[transition-state theory on rev-vdW-DF2//r2SCAN+rVV10] OH-terminated amorphous Al2O3 (7.2 OH nm⁻²), tetrakis(dimethylamido)molybdenum adsorbed on a full inhibitor layer of aniline (bound by aniline + OH* → C6H6N* + H2O; 4.5 per nm²), less one molecule per cell,, at a gas pressure of 10 Pa, in a 1.11 nm² simulation cell (remark: not checked against measurements; one patch of a glass that a learned potential made; the slab has a lower form; with estimated vibrations): log10 of the equilibrium site occupancy (fraction of sites) by the intact molecule at 250 °C, neglecting reactions = -9.7
[transition-state theory on r2SCAN+rVV10] amorphous SiO2 with 4.1 OH per nm², tetrakis(tert-butoxo)hafnium adsorbed on a full inhibitor layer of acetic acid (bound by AcOH + OH* → C2H3O2* + H2O; 3.4 per nm²), 1.45 nm² cell, gas at 10 Pa (remark: not checked against measurements; one patch of a glass that a learned potential made; the slab has a lower form; with estimated vibrations): log10 of the equilibrium site occupancy (fraction of sites) by the intact molecule at 250 °C, neglecting reactions = -7.4
[transition-state theory on optB88-vdW//r2SCAN+rVV10] a-Si3N4 with 4.3 NH2/nm² and 4.3 NH/nm², (cyclopentadienyl)tris(dimethylamido)hafnium adsorbed on a full inhibitor layer of butylamine (bound by BuNH2 → C4H11N*; 1.7 per nm²), at a gas pressure of 10 Pa, in a 1.16 nm² simulation cell (remark: not checked against measurements; one patch of a glass that a learned potential made; the slab has a lower form; with estimated vibrations): log10 of the equilibrium site occupancy (fraction of sites) by the intact molecule at 250 °C, neglecting reactions = -3.2
[transition-state theory on optB88-vdW//r2SCAN+rVV10] W(110) (clean surface), TaCl5 adsorbed, at a gas pressure of 10 Pa, in a 1.13 nm² simulation cell (remark: not checked against measurements): log10 of the equilibrium site occupancy (fraction of sites) by the intact molecule at 250 °C, neglecting reactions = 0.0
[transition-state theory on rev-vdW-DF2//r2SCAN+rVV10] Ru(0001) (clean surface), tetrakis(ethylmethylamido)hafnium adsorbed on a full inhibitor layer of aniline (bound by aniline → C6H6N* + ½ H2; 1.9 per nm²), at a gas pressure of 10 Pa, in a 1.57 nm² simulation cell (remark: not checked against measurements; with estimated vibrations): log10 of the equilibrium site occupancy (fraction of sites) by the intact molecule at 250 °C, neglecting reactions = -7.8
[transition-state theory on HSE06-D3(BJ)//r2SCAN+rVV10] amorphous HfO2 with 6.7 OH per nm², dimethylbis(methylcyclopentadienyl)hafnium adsorbed on a full inhibitor layer of aniline (bound by aniline + OH* → C6H6N* + H2O; 4.2 per nm²), 1.19 nm² cell, gas at 10 Pa (remark: not checked against measurements; crowded by its periodic images; one patch of a glass that a learned potential made; with estimated vibrations): log10 of the equilibrium site occupancy (fraction of sites) by the intact molecule at 250 °C, neglecting reactions = -7.8
[transition-state theory on rev-vdW-DF2//r2SCAN+rVV10] bare TiN(100) slab, tricarbonyl(trimethylenemethane)ruthenium adsorbed on a full inhibitor layer of thiophene (bound by thiophene → C4H3S* + ½ H2; 3.9 per nm²), at a gas pressure of 10 Pa, in a 1.78 nm² simulation cell (remark: not checked against measurements; with estimated vibrations): log10 of the equilibrium site occupancy (fraction of sites) by the intact molecule at 250 °C, neglecting reactions = -9.5